First-principles data

Neutral Arᵢ in tetragonal silver gallium selenide AgGaSe₂ (No. 115) (32-atom supercell) was studied in r²SCAN, where its displacement d_max of the most displaced host atom equals 1.292 Å.
Within r²SCAN, a neutral O interstitial in Ga6As5Sb (P3m1) (36-atom cell) is found to have a displacement d_max of the most displaced host atom of 0.575 Å.
Neutral Scᵢ in hexagonal scandium oxide Sc₃O (No. 193) (24-atom supercell) was studied in r²SCAN (remark: doubtful: the result may have an error that comes from the set-up or the analysis), where its displacement d_max of the most displaced host atom equals 1.837 Å.
Within r²SCAN, a neutral C-on-Si antisite (next to 1 C) in Si3CGe2 (C2221) (24-atom cell) is found to have a displacement d_max of the most displaced host atom of 0.283 Å.
Within PBEsol, neutral Xeᵢ in trigonal calcium indium vanadium fluoride CaInVF₆ (No. 149) (27-atom supercell) is found to have a displacement d_max of the most displaced host atom of 1.210 Å.
A neutral Si vacancy (site 3 of 6) in SnSi6CGe6 (P1) (28-atom cell) was studied in r²SCAN, where its displacement d_max of the most displaced host atom equals 0.499 Å.
Neutral Clᵢ in tetragonal Cs₂SeF₂Cl₄ (No. 139) (36-atom supercell) was studied in r²SCAN, where its displacement d_max of the most displaced host atom equals 0.063 Å.
Within r²SCAN, neutral Heᵢ in orthorhombic K₆O₂ClBr (No. 65) (30-atom supercell) is found to have a displacement d_max of the most displaced host atom of 0.503 Å.
Within r2SCAN+D3(BJ), a neutral Se interstitial in ZrReSe4 (P-1) (36-atom cell) is found to have a displacement d_max of the most displaced host atom of 1.529 Å.
Neutral Kᵢ in monoclinic Rb₂KYF₆ (40-atom supercell) was studied in PBEsol, where its displacement d_max of the most displaced host atom equals 1.395 Å.
Neutral Nᵢ in tetragonal copper manganese gallium selenide CuMn₄GaSe₈ (No. 119) (28-atom supercell) was studied in PBEsol, where its displacement d_max of the most displaced host atom equals 0.816 Å.
Neutral Oᵢ in monoclinic intermetallic MgPt₅Ag₂ (No. 12) (32-atom supercell) was studied in r²SCAN, where its displacement d_max of the most displaced host atom equals 0.224 Å.